First-principles data

## GaAl3P4 [P-43m], Ba on Al's site, an ordered alloy
DFT-HSE06 results
nearest-neighbor Ba-P distance (charge state -1): 2.87 angstrom
displacement of Ba from the lattice site in charge state -1: 0.36 angstrom